Simulation summary

TiSi2 [Fddd], randomly placed Pd atoms on Ti sites, 11.9 per 100 lattice sites, or 36% of the Ti sites | LDA on PBEsol geometries | density of states at the Fermi level 0.37 states/(eV atom)
amorphous Ta48Si12C40, melt-quenched | r²SCAN on PBEsol geometries (remark: some light atoms bonded to each other; a learned potential made the glass) | N(EF) 0.32 states/(eV atom)
Al3Hf [I4/mmm, No. 139], free-standing 0.62 nm diameter [100] nanowire, D022 structure, 7 atoms per repeat, as Al5Hf2 | RPBE on rescaled r²SCAN geometries (remark: run without spin, though it may be magnetic) | density of states at the Fermi level 0.943 states/(eV atom)
amorphous Ti48Si12N40, melt-quenched | r²SCAN on PBEsol geometries (remark: a learned potential made the glass) | N(EF) 0.42 states/(eV atom)